Calculated properties

compound & symmetry & system & functional & DOS within ~0.4 eV of EF [states/eV per atom] \\
\hline
Au2Nb & P6/mmm, no. 191 & silicon incorporated on the gold sublattice (Si_{Au}), 1 in 18 & DFT-HSE06 & 0.394 \\
epsilon-TaN & P-62m, no. 189 & zinc incorporated on the tantalum sublattice (Zn_{Ta}) (6-fold site), 1 in 18 & DFT-r2SCAN & 0.152 \\
Pt2CuAl6 & Immm & neutral Al-on-Pt antisite, 36-atom cell & DFT-PBEsol & 0.360 \\
1T-NbSe2 & - & nickel incorporated on the niobium sublattice (Ni_{Nb}), 25% Ni & HISS & 0.426 \\